First-principles data

monoclinic HfO₂ (P2₁/c, monoclinic), complex of an O-site vacancy and a substitutional Ba impurity at the Hf site, in its lowest form at each charge; HSE06 (remark: not checked against measurements); acceptor ionization energy (0/1-) 4.67 eV; pressure dependence of the (0/-1) level above E_V, d(E_T − E_V)/dP 11 meV/GPa; pressure dependence of the (0/-1) level depth below E_C, d(E_C − E_T)/dP -10 meV/GPa
single interstitial Mo atom in a-GeSe, mean over cells' lowest sites; r²SCAN+rVV10 on r²SCAN geometries (remark: not checked against measurements; a learned potential made the glass; an electronic state is unsure; inside a band); charge-state transition level (6+/5+) referenced to the VBM -0.55 eV
diamond cubic Si, complex of Se at a substitutional site and Sb at a substitutional site, in its lowest form at each charge; HSE06; charge-state transition level (1+/0) referenced to the VBM 1.02 eV; pressure dependence of the (+1/0) level above E_V, d(E_T − E_V)/dP -6 meV/GPa; pressure dependence of the (+1/0) level depth below E_C, d(E_C − E_T)/dP -11 meV/GPa
ordered Ga₀.₇₅Al₀.₂₅P (P-43m, cubic), substitutional As impurity at the Al site, an ordered alloy; DD-RSH-CAM (remark: a charge may not be stable); acceptor ionization energy (0/1-) 2.29 eV; charge-state transition level (0/1-) under the CBM 0.09 eV
ordered Hf₀.₅Zr₀.₅O₂ (Pc, monoclinic), complex of the H interstitial and a substitutional Y impurity at the Zr site, net spin 1 μB at charge +1 and 0 μB at charge 0, in a metastable form at charge 0; r2SCAN (remark: the same atoms are lower as another defect; one charge would lose its carrier to a band; the host itself traps this carrier about as well; this method missed its lab check); charge-state transition level (1+/0) referenced to the VBM -0.07 eV; donor ionization energy (1+/0) 4.53 eV
α-quartz SiO2 (P3221), C on Si's site next to interstitial H, net spin 1 μB at charge 0 and 0 μB at charge -1, in a metastable form at charge -1; HSE06 (remark: it has rearranged away from the named sites; one charge is never the lowest (negative U)); acceptor ionization energy (0/1-) 6.18 eV; charge-state transition level (0/1-) under the CBM 1.64 eV
rhombohedral Bi₂Se₃ (R-3m, rhombohedral), substitutional Pb impurity at the Bi site; r²SCAN+rVV10 with HSE06 band edges + a hydrogenic model with r²SCAN's band mass (remark: spin-orbit coupling matters here, and is left out; this method missed its lab check); acceptor ionization energy (0/1-) 0.00 eV; charge-state transition level (0/1-) under the CBM 0.81 eV
4H-SiC (P6₃mc, hexagonal), complex of a Si-site vacancy and a substitutional B impurity at the C site, on the hexagonal site of Si and the quasi-cubic site of C, net spin 0 μB at charge +3 and 1 μB at charge +2; r2SCAN (remark: it has rearranged away from the named sites; the spin is unsure; may be a broken-symmetry spin state; one charge is never the lowest (negative U); this method missed its lab check); charge-state transition level (3+/2+) referenced to the VBM 0.24 eV; charge-state transition level (3+/2+) under the CBM 2.36 eV
ordered Mg₀.₁₂₅Zn₀.₈₇₅Se (F-43m, cubic), substitutional Cr impurity at the Mg site, an ordered alloy; HSE06 (remark: less sure for a partly filled d or f shell; the host's gap may be too narrow; this method missed its lab check); charge-state transition level (1+/0) referenced to the VBM 0.57 eV; donor ionization energy (1+/0) 1.92 eV; acceptor ionization energy (0/1-) 2.31 eV; charge-state transition level (0/1-) under the CBM 0.18 eV
cubic Sc2O3 (Ia-3), F on O's site next to Mg on Sc's site, in its lowest form at each charge; DD-r²SCAN (remark: the pair may not be bound; not checked against measurements); charge-state transition level (0/2-) referenced to the VBM 6.24 eV; pressure dependence of the (0/-2) level above E_V, d(E_T − E_V)/dP 17 meV/GPa; pressure dependence of the (0/-2) level depth below E_C, d(E_C − E_T)/dP -9 meV/GPa
hexagonal GeO₂, substitutional Mg impurity at the Ge site, net spin 1 μB at charge -1 and 0 μB at charge -2; HISS (remark: this method missed its lab check); charge-state transition level (1-/2-) referenced to the VBM 3.58 eV; charge-state transition level (1-/2-) under the CBM 3.33 eV
rock-salt MgO, substitutional C impurity at the O site, net spin 2 μB at charge +2 and 3 μB at charge +1; HSE06 (remark: one charge is never the lowest (negative U)); charge-state transition level (2+/1+) referenced to the VBM 1.25 eV; charge-state transition level (2+/1+) under the CBM 5.29 eV
MgZnO2 (Pmc21), Gd on Zn's site, an ordered alloy; HSE06 + a hydrogenic model with r²SCAN's band mass (remark: the host's gap may be too narrow; this method missed its lab check; 4f levels left out); charge-state transition level (1+/0) referenced to the VBM 3.78 eV; donor ionization energy (1+/0) 0.08 eV
rhombohedral YOF (R-3m, rhombohedral), substitutional Re impurity at the Y site; DD-RSH-CAM (remark: spin-orbit coupling matters here, and is left out; less sure for a partly filled d or f shell; a charge may not be stable; the host's gap may be too wide); charge-state transition level (2+/1+) referenced to the VBM 4.79 eV; charge-state transition level (2+/1+) under the CBM 3.74 eV; charge-state transition level (1+/0) referenced to the VBM 4.99 eV; donor ionization energy (1+/0) 3.53 eV
cubic Y₂O₃, complex of a substitutional N impurity at the O site and a substitutional Hf impurity at the Y site, in its lowest form at each charge; DD-r²SCAN (remark: its two charges lie on unlike sites or axes; not checked against measurements); charge-state transition level (1+/0) referenced to the VBM 2.88 eV; pressure dependence of the (+1/0) level above E_V, d(E_T − E_V)/dP -4 meV/GPa; pressure dependence of the (+1/0) level depth below E_C, d(E_C − E_T)/dP 33 meV/GPa
ordered In₀.₁₂₅Al₀.₈₇₅N (Cm, monoclinic), substitutional Re impurity at the In site, an ordered alloy; HSE06 (remark: spin-orbit coupling matters here, and is left out; less sure for a partly filled d or f shell; the host's gap may be too narrow); acceptor ionization energy (0/1-) 4.05 eV; charge-state transition level (0/1-) under the CBM 0.49 eV